- Cd3SSeTe(010) surface (#8), 8.7 Å film: Stillinger-Weber (force field) surface formation energy 0.72 J/m²
- chalcopyrite CuGaSe2(110) surface (#122), 4.0 Å film: r2SCAN+D3(BJ) surface formation energy 0.49 J/m²
- cubic LuH2(110) surface, 14.2 Å film: MACE-MPA-0 (machine-learned potential) surface formation energy 1.12 J/m²
- CoNiAl2 (P21), (001) surface, 4.6 Å film: MEAM (force field) (remark: doubtful) surface formation energy 1.34 J/m²
- Pt2Si3(0001) surface (#194), 18.1 Å film: DFT (LDA) (remark: doubtful: it includes the strain energy of another functional's geometry) surface formation energy 1.37 J/m²
- NbFeSb half-Heusler(110) surface, 6.3 Å film: DFT (r2SCAN) (remark: doubtful: it includes the strain energy of another functional's geometry) surface formation energy 2.13 J/m²
- Ni3Sn4 (C2/m), (110) surface, 11.4 Å film: optB88-vdW surface formation energy 1.23 J/m²
- HfVO4(100) surface (#4), 14.4 Å film: DFT (PBEsol) surface formation energy 1.23 J/m²